crystal	space group	system	experiment	theory	remark	bulk modulus [GPa]
TaZrN2	P-3m1	-	-	PET-OMat-S (machine-learned potential)	-	261
PdPtGeSi	P4mm	-	-	SevenNet-l3i5 (machine-learned potential)	doubtful: it relaxed to a cell whose proportions differ from the given one's by over 8%	145
wurtzite CdTe	P63mc	-	CdTe (cubic, F-43m): bulk modulus 42.4 GPa (298 K)	PBE	-	35
B5AlSb6	P3m1	-	-	PET-OMAD-S (machine-learned potential)	-	87
HfTi2CN2	I4/mmm	-	-	MACE-MPA-0 (machine-learned potential)	-	270
ScInGaN3	C2/m	-	-	PET-OMat-S (machine-learned potential)	-	178
SnSe2	I-42d	-	-	PBE	-	10
TiCu	Pm-3m	on the lattice of ScCu	-	PBE	-	56
Cu2TlInSe4	I-4	-	-	PET-OMAD-S (machine-learned potential)	-	57
AlGa3Bi4	P-43m	-	-	PBEsol	-	42
CdPt7	Fm-3m	-	-	PET-OMat-S (machine-learned potential)	-	217
rutile HfO2	P4_2/mnm	-	HfO2 (PbCl2 type, Pnma): bulk modulus 340 GPa	r²SCAN+D3(BJ)-ATM	-	230
zinc blende Sn0.5Ge0.5	-	-	-	RPBE	-	42
Ti4CN3	Pm-3m	at 7.5 GPa	-	PET-MAD-S 1.6 (machine-learned potential)	-	272
Au3CsS2	P-3m1	-	-	MACE-MPA-0 (machine-learned potential)	-	10
ordered Ta0.5Nb0.5Sb	Imm2	-	-	MACE-MPA-0+D3(BJ) (machine-learned potential)	-	163